Simulation summary

rVV10 predicts that PtWSe₄ in No. 10 has a volume of 23 Å³ per atom.
PET-MAD-S 1.6 (machine-learned potential) predicts that ordered Cd₀.₇₅Zn₀.₂₅S₀.₇₅Se₀.₂₅ in No. 6 (under uniaxial strain of +0.75% in the [010] direction) has a volume of 25 Å³ per atom.
LAK predicts that AlInO₃ in No. 221 (cell parameters taken from LaAlO₃) has a density of states within about 0.2 eV of the Fermi level of 0.220 states/eV per atom.
LDA predicts that platinum disulphide (PtS₂) in No. 164 (under uniaxial strain of -1.5% in the [112̄0] direction) has a lowest optical phonon at the zone centre (negative if imaginary) of 293.5 cm⁻¹.
PBEsol gives ordered Hg₀.₅Cd₀.₅S₀.₇₅Se₀.₂₅ in No. 156 (ε_biax = -1% in the (112̄0) plane) a volume of 26 Å³ per atom.
PBEsol gives PbHgRh₂Li₄ in No. 160 a volume of 16 Å³ per atom.
PBE gives MnCdO₂ in No. 12 (uniaxially strained by +1.6% along [100], zero transverse strain) a largest spin moment on one atom of 4.365 μB, an energy relative to the unstrained cell of 1.401 meV/atom and a uniaxial stress, positive in tension of 2.545 GPa.
r2SCAN+D3(BJ) predicts that MoSeTe in P63mc has a lattice constant a of 3.418 Å, a lattice constant c of 13.50 Å, a density of 7.358 g/cm³ and a mean distance to the nearest neighbour of 2.597 Å.
r2SCAN predicts that ordered PbHf₀.₅Zr₀.₅O₃ in No. 99 (ε_biax = -0.8% in the (110) plane) has a lattice constant a of 5.826 Å, a lattice constant c of 4.193 Å, a density of 9.102 g/cm³, a mean distance to the nearest neighbour of 2.130 Å, a shortest distance from Hf to its first shell of neighbours of 1.978 Å and a longest distance from Hf to its first shell of neighbours of 2.215 Å.
SCAN gives NiRuZrSi₂ in No. 119 a volume of 14 Å³ per atom.
r2SCAN+D3(BJ) gives ordered W₀.₂₅Mo₀.₇₅Se₂ in No. 187 (sheared by +3% between the [0001] and [112̄0] axes) an energy relative to the unstrained cell of 0.938 meV/atom and a shear stress of 0.469 GPa.
PBE predicts that Pb2ScTaS6 in C2/m has a shortest distance from S to its first shell of neighbours of 2.428 Å and a longest distance from S to its first shell of neighbours of 2.576 Å.
r2SCAN+D3(BJ) predicts that Al2Ge4O11 in P-1 (-0.5% uniaxial strain along [010]) has a mean electron mass of 0.44 electron masses.
PBE predicts that NiPdCo in No. 156 (-3% biaxial strain parallel to (112̄0), zero out-of-plane strain) has a density of states within about 0.2 eV of the Fermi level of 1.191 states/eV per atom, a mean Fermi velocity of 3.041 10⁵ m/s, a spin polarisation near the Fermi level of -72.49 %, a largest spin moment on one atom of 1.811 μB, an energy relative to the unstrained cell of 34.13 meV/atom and a mean in-plane stress, positive in tension of -15.47 GPa.
PBEsol+D3(BJ) predicts that perovskite caesium cadmium fluoride has a volume of 17 Å³ per atom.
PBE gives Al₂YLaO₆ in No. 155 (ε_biax = +1% in the (0001) plane) a computed smallest direct gap of 4.559 eV.